First-principles data

With r2SCAN meta-GGA, we obtain for tetragonal AgPt6Sc (P4/mmm, No. 123) (biaxially strained by +0.8% in the (001) plane) an a-axis lattice constant of 3.997 angstrom, a c of 7.921 angstrom, a ρ of 17.37 g cm⁻³, a mean nearest-neighbor separation of 2.806 angstrom, a shortest Sc–X distance (X in the first shell) of 2.799 angstrom and a longest center-to-vertex distance in the Sc coordination polyhedron of 2.826 angstrom.
With vdW-DF-cx, we obtain for orthorhombic AlPt2Sc2 (Immm, No. 71) a calculated bandgap of 0.0 eV.
Calculations on tetragonal Al7Ni3Pt2Co2 (P4/mmm, No. 123) (constrained to the Ir2Pt2Ni3Al7 lattice) with HISS yield a calculated bandgap of 0.0 eV.
With r2SCAN meta-GGA, we obtain for alpha′-InAg3 (+2.4% [110] uniaxial strain) a ρ of 9.855 g cm⁻³, a mean nearest-neighbor separation of 2.951 angstrom, a shortest Ag–X distance (X in the first shell) of 2.951 angstrom, a longest center-to-vertex distance in the Ag coordination polyhedron of 3.033 angstrom and a mean strain normal to the load axis of -0.875 %.
With PET-OMat-S (machine-learned potential), we obtain for orthorhombic Ni3Co4Pt (Pmm2, No. 25) (biaxially strained by -2% in the (010) plane) an E_strained − E_unstrained of 7.275 meV/atom and an average in-plane normal stress (+ tensile, − compressive) of -5.224 GPa.
With GGA-PBEsol, we obtain for LaLiCdAs2 (P3m1) (-0.75% biaxial strain in the (0001) plane) a m_h* (harmonic average over directions) of 0.232 m0, an E_strained − E_unstrained of 1.018 meV/atom and an average in-plane normal stress (+ tensile, − compressive) of -0.907 GPa.
With WC, we obtain for RhMn (Pm-3m) (remark: not the ground state; doubtful: the cell's symmetry or starting geometry may have kept it from a lower structure) a DOS within ~0.4 eV of E_F of 1.184 states/eV per atom and a largest atomic spin magnetic moment of 3.366 Bohr magnetons. Experiment gives RhMn (tetragonal CuAu (L1_0) type, P4/mmm) an ordered moment of 2.3 μB (for Mn, 77 K, neutron diffraction).
With vdW-DF-cx, we obtain for monoclinic SnMo2ZrTe8 (P2/m, No. 10) (external pressure of 4 GPa) a DOS within ~0.4 eV of E_F of 0.641 states/eV per atom.
Calculations on Ba2SrCaP2O (Cmme) with SevenNet-0 (machine-learned potential) yield a polycrystalline shear wave velocity of 2.340 km s⁻¹ and a Debye temperature (elastic) of 258.2 K.
Calculations on monoclinic Cd2PdK2Cl8 (C2/m, No. 12) with GGA-PBEsol (remark: without LO-TO splitting) yield a highest-frequency Γ mode without LO–TO splitting of 348 cm⁻¹.
Calculations on hexagonal SiHBr3 (P63, No. 173) (external pressure of 4 GPa) with vdW-DF2 yield a calculated bandgap of 3.8 eV.
With GGA-PBEsol, we obtain for trigonal CrCoCu2O4 (P-3m1, No. 164) (parallel spins) an a-axis lattice constant of 2.889 angstrom, a c of 11.28 angstrom, a ρ of 6.152 g cm⁻³ and a mean nearest-neighbor separation of 1.860 angstrom.
Calculations on rhombohedral SnSi7C8 (R3m, No. 160) with r2SCAN meta-GGA yield an a-axis lattice constant of 3.139 angstrom, a c of 61.87 angstrom, a ρ of 3.881 g cm⁻³, a mean nearest-neighbor separation of 1.893 angstrom, a shortest C–X distance (X in the first shell) of 1.838 angstrom and a longest center-to-vertex distance in the C coordination polyhedron of 2.041 angstrom.
With r2SCAN meta-GGA, we obtain for CaIrPb2 (Cmcm) an a-axis lattice constant of 4.383 angstrom, a lattice parameter b of 11.06 angstrom, a c of 8.007 angstrom, a ρ of 11.06 g cm⁻³, a mean nearest-neighbor separation of 2.907 angstrom and a shortest Ir–X distance (X in the first shell) of 2.837 angstrom.
With GGA-PBEsol, we obtain for tetragonal La5CdS8 (I-4, No. 82) a cell volume per atom of 23 A^3/atom.
Calculations on cubic K3TeF (Pm-3m, No. 221) with PBEsol+D3(BJ) yield a cell volume per atom of 27 A^3/atom.